formula	symmetry	functional	Voigt–Reuss–Hill shear modulus [GPa]	Young's modulus (Voigt–Reuss–Hill average) [GPa]	C11 [GPa]	C12 [GPa]	C44 [GPa]	Hill-averaged Poisson ratio
Ba3InO (barium indium oxide)	Pm-3m, No. 221	MACE-MPA-0 (machine-learned potential)	18.65	46.75	53.19	20.77	20.48	0.253